Calculated properties

With r2SCAN meta-GGA, we obtain for Bi1 O4 Pt2 (space group I41/a) a formation energy of -0.86 eV/atom.

Calculations on La1 O2 Rb1 (space group R-3m) with r2SCAN meta-GGA yield a degree of elongation of the equilibrium particle shape of 1, an ECS flatness of 1.1, a largest {hkl} Wulff area fraction of 87 %, a Wulff-averaged surface energy of 0.48 J/m^2, a formation energy E_f of 5 nm NPs of -2.743 eV/atom and a sphericity Ψ of the equilibrium particle shape of 0.836.

Calculations on Bi1 Li1 O2 (space group P4/nmm) with rev-vdW-DF2 yield a mass density of 7.35 g/cm³ and a decomposition energy ΔEd (compound minus competing phases) of 41 meV per atom.

With r2SCAN+rVV10, we obtain for the Na_i defect in ordered Cd0.25Zn0.75Te (space group P-43m) a ΔV_rel(Na_i) of 26.1 Å³ and a change in total cell magnetisation on addition of one sodium atom of 0.00 Bohr magnetons.

With r2SCAN meta-GGA, we obtain for orthorhombic Sr2Si (space group Pnma) (temperature: 300) a lattice contribution to the thermal conductivity at 300 K, maximized over direction (Boltzmann equation, r2SCAN functional) of 1.65 W/(m·K), a Tr(κL)/3 of the isotopically pure material at 300 K (BTE, r2SCAN functional) of 1.53 W/(m·K), a fractional four-phonon contribution to the inverse lifetime of heat-carrying phonons at 300 K from Boltzmann transport theory at the r2SCAN level of 9.4 %, a phonon MFP at 50% of cumulative κL at 300 K from the Boltzmann transport equation with r2SCAN of 15.8 nm, a r2SCAN phonon thermal conductivity in the a direction at 300 K from Boltzmann transport theory of 1.39 W/(m·K) and a κL along b at 300 K (r2SCAN, phonon BTE) of 1.65 W/(m·K).

Calculations on Ba2 O6 Pr1 Sb1 (space group R-3) with HSE06 hybrid DFT (remark: 4f levels left out) yield a calculated bandgap energy of 5.71 eV.

With r2SCAN meta-GGA, we obtain for the (131) surface of DyCoSi2 (space group Cmcm) (remark: on (131), nearest to Co and Dy) a r²SCAN barrier height ΔE‡ for dissociating adsorbed NH3 of 1.08 eV, an energy of dissociatively adsorbed NH3 with adjacent fragments, using the r²SCAN functional of -0.96 eV and an ETS for NH3 dissociation in r2SCAN of -0.039 eV.

With r2SCAN+rVV10, we obtain for In1 S2 Tl3 (space group P3m1) a magnetization M of 0.00 μB per atom.

Calculations on O26 Se1 Zn27 (space group F-43m) with HSE06 hybrid DFT yield a magnetization M of 0.00 μB per atom.

Calculations on the (111) surface of Nd2MgZrO6 (space group P21/c) with r2SCAN meta-GGA (remark: 4f levels left out) yield a valence band maximum below the vacuum level of 6.17 eV.

Calculations on Cd8 Hg3 S12 Sn1 (space group P1) with HSEsol yield a magnetization M of 0.00 μB per atom.

Calculations on Ni2GeO4 (space group Fd-3m) with r2SCAN meta-GGA yield a maximum magnetic moment on an individual atom of 1.65 Bohr magnetons, a spontaneous magnetization of 0.00 T and an energy advantage of parallel spin alignment over the best alternative arrangement of -5 meV per magnetic atom. As measured, it has an ordered moment of 2.2 μB (cubic, for Ni, 4.2 K).